First-principles data

hybrid DFT (HSE06) gives CN (Pnnm) a computed VBM–CBM gap of 5.36 eV.